Calculated properties

We ran binary-encounter-Bethe (BEB) theory on Hartree-Fock orbitals with an ωB97M-V threshold on gaseous B(SiCl3)Cl2 (name: dichloro(trichlorosilyl)borane) (remark: this method missed its lab check) and found that its peak total electron-impact ionisation cross-section is 18.6 Å².
When gaseous SnFI3 (name: fluorotriiodotin) is calculated with binary-encounter-Bethe (BEB) theory on Hartree-Fock orbitals with an ωB97M-V threshold (remark: this method missed its lab check), the peak total electron-impact ionisation cross-section is 18.3 Å².
When gaseous ZnH(OiPr) (name: hydrido(isopropoxo)zinc) is calculated with binary-encounter-Bethe (BEB) theory on G0W0 levels//ωB97X-D3(BJ) (remark: this method missed its lab check), the peak total electron-impact ionisation cross-section is 13.7 Å².
When gaseous BMeBr2 (name: dibromo(methyl)borane) is calculated with binary-encounter-Bethe (BEB) theory on Hartree-Fock orbitals with an ωB97M-V threshold (remark: this method missed its lab check), the peak total electron-impact ionisation cross-section is 12.2 Å².
We ran binary-encounter-Bethe (BEB) theory on G0W0 levels//ωB97X-D3(BJ) on gaseous WH6 (name: tungsten hexahydride) (remark: not checked against measurements) and found that its peak total electron-impact ionisation cross-section is 8.83 Å² and its energy of the electron-impact ionisation cross-section maximum is 63 eV.
When gaseous NiF(iPr-amd) (name: (N,N'-diisopropylacetamidinato)fluoronickel) is calculated with binary-encounter-Bethe (BEB) theory on Hartree-Fock orbitals with an ωB97M-V threshold (remark: not checked against measurements), the peak total electron-impact ionisation cross-section is 26.2 Å² and the energy of the electron-impact ionisation cross-section maximum is 86 eV.
We ran binary-encounter-Bethe (BEB) theory on G0W0 levels//ωB97X-D3(BJ) on gaseous W(CO)2(N2) (name: dicarbonyl(dinitrogen)tungsten) (remark: not checked against measurements) and found that its peak total electron-impact ionisation cross-section is 17.0 Å² and its energy of the electron-impact ionisation cross-section maximum is 76 eV.
We ran binary-encounter-Bethe (BEB) theory on G0W0 levels//ωB97X-D3(BJ) on gaseous GeMe(SiH3) (name: methyl(silyl)germanium) (remark: this method missed its lab check) and found that its peak total electron-impact ionisation cross-section is 12.5 Å².
We ran binary-encounter-Bethe (BEB) theory on Hartree-Fock orbitals with an ωB97M-V threshold on gaseous SbI2 (name: antimony diiodide) (remark: this method missed its lab check) and found that its peak total electron-impact ionisation cross-section is 15.3 Å².
We ran binary-encounter-Bethe (BEB) theory on G0W0 levels//ωB97X-D3(BJ) on gaseous SiMe(NHMe) (name: methyl(methylamido)silicon) (remark: this method missed its lab check) and found that its peak total electron-impact ionisation cross-section is 12.7 Å².
We ran binary-encounter-Bethe (BEB) theory on G0W0 levels//ωB97X-D3(BJ) on gaseous RhS (name: rhodium monosulfide) (remark: not checked against measurements) and found that its peak total electron-impact ionisation cross-section is 11.5 Å² and its energy of the electron-impact ionisation cross-section maximum is 66 eV.
We ran binary-encounter-Bethe (BEB) theory on Hartree-Fock orbitals with an ωB97M-V threshold on gaseous SH(NMe2) (name: (dimethylamido)hydridosulfur) (remark: this method missed its lab check) and found that its peak total electron-impact ionisation cross-section is 11.6 Å².